According to HSE06 on r²SCAN geometries, a Zn atom (bonded to 5 O; 2.47 Å from the defect) at interstitial H (charge -1; as a hydroxyl; nearest metals Zn at 2.4 Å, Zn at 2.4 Å, Zn at 2.5 Å, In at 2.7 Å and Ga at 2.8 Å) in a-InGaZnO4 (remark: such values missed their lab check; a learned potential made the glass; metals trap two of the electrons, and in HSE06 such forms are almost never as stable as charge +1; includes a lasting rearrangement of the glass) has a quadrupole coupling C_Q of ⁶⁷Zn of 22.4 MHz.